DFT results

Q: What does r2SCAN+rVV10 give for SiHCl₃ adsorbed on H-terminated 4H-SiC(0001), with one H on each top Si atom (molecular adsorption, coverage 1.02 nm⁻²)?
A: The E_def(surface) is 0.00 eV, the E(adsorbate in adsorbed geometry) − E(relaxed free adsorbate) is 0.00 eV, the interaction energy (E_int) of the distorted fragments, adsorbate and surface is -0.27 eV, the change in nonlocal dispersion energy on adsorption is -0.23 eV, the ΔZPE of adsorption is 0.01 eV and the highest harmonic vibrational frequency of the adsorbate is 2296 1/cm.

Q: What does r2SCAN+rVV10 give for CF₄ adsorbed on low-cristobalite SiO₂(101) with a surface F density of 4.9 nm⁻² (molecular adsorption, coverage 0.61 nm⁻²)?
A: The E_def(surface) is 0.00 eV, the E(adsorbate in adsorbed geometry) − E(relaxed free adsorbate) is 0.00 eV, the interaction energy (E_int) of the distorted fragments, adsorbate and surface is -0.24 eV, the change in nonlocal dispersion energy on adsorption is -0.15 eV, the ΔZPE of adsorption is 0.01 eV and the highest harmonic vibrational frequency of the adsorbate is 1253 1/cm.

Task: estimate the r2SCAN+rVV10 result for acetic acid adsorbed on amorphous Ta2O5 with 4.7 OH per nm² (molecular adsorption, coverage 0.79 nm⁻²) (remark: one small patch, and a learned potential made the glass; the surface is metastable, as it has a lower form; at best metastable, as a reacted form is lower in r2SCAN+rVV10).
Answer: E_def(surface) 0.36 eV, E(adsorbate in adsorbed geometry) − E(relaxed free adsorbate) 0.12 eV, interaction energy (E_int) of the distorted fragments, adsorbate and surface -1.78 eV and change in nonlocal dispersion energy on adsorption -0.34 eV

Task: estimate the r2SCAN+rVV10 result for WCl₅ on amorphous HfO₂ (6.7 F per nm²) (molecular adsorption, coverage 0.84 nm⁻²) (remark: one small patch, and a learned potential made the glass; the surface is metastable, as it has a lower form; a bond of the surface opens).
Answer: E_def(surface) 5.03 eV, E(adsorbate in adsorbed geometry) − E(relaxed free adsorbate) 1.96 eV, interaction energy (E_int) of the distorted fragments, adsorbate and surface -9.16 eV, change in nonlocal dispersion energy on adsorption -0.70 eV, ΔZPE of adsorption 0.04 eV and highest harmonic vibrational frequency of the adsorbate 390 1/cm

Task: estimate the r2SCAN+rVV10 result for CO₂ adsorbed on bare wurtzite-phase ZnO(10-10) (molecular adsorption, coverage 0.75 nm⁻²).
Answer: E_def(surface) 1.58 eV, E(adsorbate in adsorbed geometry) − E(relaxed free adsorbate) 2.50 eV, interaction energy (E_int) of the distorted fragments, adsorbate and surface -5.36 eV, change in nonlocal dispersion energy on adsorption -0.20 eV, ΔZPE of adsorption 0.06 eV and highest harmonic vibrational frequency of the adsorbate 1636 1/cm

Task: estimate the r2SCAN+rVV10 result for Si₂Cl₆ adsorbed on fluorinated rutile TiO₂(110) with 5.2 terminal and 5.2 bridging F per nm² (molecular adsorption, coverage 0.87 nm⁻²) (remark: the surface is metastable, as it has a lower form; at best metastable, as a reacted form is lower in r2SCAN+rVV10).
Answer: E_def(surface) 0.01 eV, E(adsorbate in adsorbed geometry) − E(relaxed free adsorbate) 0.08 eV, interaction energy (E_int) of the distorted fragments, adsorbate and surface -0.61 eV and change in nonlocal dispersion energy on adsorption -0.47 eV

Task: estimate the r2SCAN+rVV10 result for H₂ adsorbed on the bare (100) facet of Cu (molecular adsorption, coverage 0.99 nm⁻²).
Answer: E_def(surface) 0.03 eV, E(adsorbate in adsorbed geometry) − E(relaxed free adsorbate) 0.03 eV, interaction energy (E_int) of the distorted fragments, adsorbate and surface -0.14 eV, change in nonlocal dispersion energy on adsorption -0.06 eV, ΔZPE of adsorption 0.08 eV and highest harmonic vibrational frequency of the adsorbate 3753 1/cm

Q: What does r2SCAN+rVV10 give for GeH4 adsorbed on bare hexagonal La2O3(0001) (coverage 0.83 per nm², intact)?
A: The E_def(surface) is 0.00 eV, the E(adsorbate in adsorbed geometry) − E(relaxed free adsorbate) is 0.00 eV, the interaction energy (E_int) of the distorted fragments, adsorbate and surface is -0.31 eV, the change in nonlocal dispersion energy on adsorption is -0.16 eV, the ΔZPE of adsorption is 0.04 eV and the highest harmonic vibrational frequency of the adsorbate is 2178 1/cm.

Q: What does r2SCAN+rVV10 give for Pt(MeCp)Me3 adsorbed on hydroxylated bixbyite In2O3(111), with 3.4 bridging OH per nm² (molecular adsorption, coverage 0.56 nm⁻²)?
A: The E_def(surface) is 0.07 eV, the E(adsorbate in adsorbed geometry) − E(relaxed free adsorbate) is 0.04 eV, the interaction energy (E_int) of the distorted fragments, adsorbate and surface is -1.12 eV and the change in nonlocal dispersion energy on adsorption is -0.58 eV.

Q: What does r2SCAN+rVV10 give for MeOH adsorbed on bare β-Si3N4(10-10) (molecular adsorption, coverage 0.76 nm⁻²)?
A: The E_def(surface) is 0.36 eV, the E(adsorbate in adsorbed geometry) − E(relaxed free adsorbate) is 0.11 eV, the interaction energy (E_int) of the distorted fragments, adsorbate and surface is -2.38 eV, the change in nonlocal dispersion energy on adsorption is -0.17 eV, the ΔZPE of adsorption is 0.09 eV and the highest harmonic vibrational frequency of the adsorbate is 3728 1/cm.

Q: What does r2SCAN+rVV10 give for CH₄ adsorbed on the Pt(111)(2×2)-O surface with O in fcc hollows at 1/4 ML (molecular adsorption, coverage 0.94 nm⁻²)?
A: The E_def(surface) is 0.00 eV, the E(adsorbate in adsorbed geometry) − E(relaxed free adsorbate) is 0.01 eV, the interaction energy (E_int) of the distorted fragments, adsorbate and surface is -0.27 eV, the change in nonlocal dispersion energy on adsorption is -0.16 eV, the ΔZPE of adsorption is 0.01 eV and the highest harmonic vibrational frequency of the adsorbate is 3152 1/cm.

Q: What does r2SCAN+rVV10 give for SiH3(NMe2) adsorbed on Si(111), with one F on each top Si atom (molecular adsorption, coverage 0.87 nm⁻²) (remark: an idealized termination)?
A: The E_def(surface) is 0.13 eV, the E(adsorbate in adsorbed geometry) − E(relaxed free adsorbate) is 0.03 eV, the interaction energy (E_int) of the distorted fragments, adsorbate and surface is -0.59 eV and the change in nonlocal dispersion energy on adsorption is -0.29 eV.